formula  system  theory  remark  E_ads of the reactant prior to reaction (more negative = stronger binding) [eV]  reaction energy from the separated reactants to the separated products [eV]  reaction energy to the adsorbed products, referenced to the separated reactants, excluding desorption [eV]  product desorption energy [eV]
F-covered α-cristobalite SiO₂(101), 4.9 F per nm²  ligand transfer F* + CH3OH → OCH3* + HF, which hands OCH3 to a top Si atom (originally bonded to 3 O and 1 F), in-plane supercell area: 1.63 nm2  RPBE//r²SCAN+rVV10  not checked against measurements  0.11  0.43  0.40  0.02